Simulation summary

zinc(II) selenide, As dopant on a Zn site, q = +1
functional: GGA-PBEsol
remark: from a small supercell, whose images affect the defect strongly
interatomic separation r(As-Se) for the 4 Se atoms closest to As: 2.59 angstrom
harmonic arsenic–selenium stretch constant for the 4 closest selenium atoms: 3.6 eV/Å²